Simulation summary

* LaMnPdSb2 in P4/nmm, #129: vdW-DF2 density of states within about 0.2 eV of the Fermi energy 0.601 states/eV per atom, electron spin polarization in an energy window around E_F -32.03 %, largest atomic spin magnetic moment 3.487 μ_B
* Pd2CuSn in P4/mmm, #123: RPA@r2SCAN ΔE_f -0.44 eV atom⁻¹
* TiW6Al in P4/mmm, #123: rSCAN density of states within about 0.2 eV of the Fermi energy 0.733 states/eV per atom
* NbW3S4Se4 in Imm2, +3% uniaxial strain along [001]: HSE06+D3(BJ) calculated bandgap 0.00 eV